Computed values

formula & case & theory & remark & intensity-weighted average harmonic wavenumber [cm-1] \\
\hline
OH-terminated α-cristobalite SiO$_{2}$(101) with 4.9 single Si-OH groups per nm² & band of the O-H stretch of weakly hydrogen-bonded OH bonded to Si (3 modes per cell) at the reacting site after the step O-SiMe3* + WF6 → O-WF5* + SiMe3F (earlier: SiMe3(NMe2) binds at O-H and loses NMe2 as HNMe2), A$_{cell}$ = 1.6 nm² & PBEsol & such values missed their lab check in r2SCAN+rVV10; the product may have lower forms & 3567 \\